Computed values

r²SCAN+rVV10 gives Ba2MnS4 [I4/mmm] an enthalpy of formation of -1.73 eV atom⁻¹.
r²SCAN gives NaIO2F2 [Cmcm] an EFG Vzz (Na) of -0.94 ×10²¹ V/m², an EFG asymmetry (Na) of 0.70, an abs(CQ) for Na of 2.37 MHz, a highest zero-field quadrupole resonance frequency of the Na nuclei of 1.28 MHz, an EFG Vzz (I) of -71.0 ×10²¹ V/m² and an EFG asymmetry (I) of 0.83.